When Y3CoAl3Si2 (space group P-62m, hexagonal) is calculated with r2SCAN meta-GGA, the real part of the dielectric function at 633 nm is 13 and the imaginary part of the dielectric constant at a wavelength of 633 nm is 23.
When BaPbMnS3 (space group Cmcm, orthorhombic) is calculated with HSE06 hybrid DFT, the computed E_gap is 2.34 eV.
When ScPd5Ge (space group P4/mmm) is calculated with r2SCAN meta-GGA, the minimum palladium–germanium bond distance d_min is 2.49 angstrom and the minimum scandium–palladium bond distance d_min is 2.81 angstrom.
When C14H22Cl4N2NiO10 (space group P-1, triclinic) is calculated with r2SCAN+rVV10, the me*[100] is 15 m_e.
We ran r2SCAN meta-GGA on NbWMoMn (space group F-43m, cubic) and found that its interband contribution to ε2 at 3 eV is 27 and its interband contribution to ε2 at 5 eV is 18.
When CaAg2AlF8 (space group P2/m, monoclinic) is calculated with r2SCAN meta-GGA, the EFG tensor eigenvalue Vzz for Al is -0.69 ×10²¹ V/m², the asymmetry parameter of the electric field gradient at Al is 0.64, the Al NQCC (absolute value) is 2.44 MHz and the highest nuclear quadrupole resonance frequency of aluminum is 0.686 MHz.
We ran r2SCAN meta-GGA on LaCe2GeN5 (space group I4/mcm, tetragonal) and found that its minimum germanium–nitrogen bond distance d_min is 1.86 angstrom, its minimum cerium–nitrogen bond distance d_min is 2.27 angstrom and its minimum lanthanum–nitrogen bond distance d_min is 2.82 angstrom.
When Cs2Ag2UTe4 (space group C2/m, monoclinic) is calculated with r2SCAN+rVV10, the minimum silver–tellurium bond distance d_min is 2.81 angstrom, the minimum uranium–tellurium bond distance d_min is 3.06 angstrom and the minimum cesium–tellurium bond distance d_min is 3.77 angstrom.